Formula & Case & Theory & Remark & Segregation energy of Dy from the film's middle, negative if favorable [eV per Dy] \\
\hline
free-standing (001) slab of polar orthorhombic (Pca21) Hf0.5Zr0.5O2 with 6 cation layers & c-axis polar, Hf and Zr planes alternating, (1×2) cell, 2 OH⁻ adsorbed at the positive polar face and 2 H⁺ at the negative polar face, 2 Dy substituted for Hf and 1 O vacancy in each 53 Å² cell, dopants in the first cation layer of the negative polar face & LDA on r2SCAN+rVV10 geometries & the same calculation in r2SCAN+rVV10 missed its lab check; includes a lasting rearrangement of the host; includes the doped film's leaving its phase with the dopants in the middle; includes a move of the O vacancy to the surface with the dopants in the middle & -0.156 \\
freestanding ZrO2 membrane with (-111) faces and 6 cation layers, derived from the monoclinic P21/c polymorph & clean surfaces, 2 Dy substituting for Zr and 1 O vacancy per 44 Å² cell, dopants in the surface cation layer & LDA on r2SCAN+rVV10 geometries & the same calculation in r2SCAN+rVV10 missed its lab check & -0.951 \\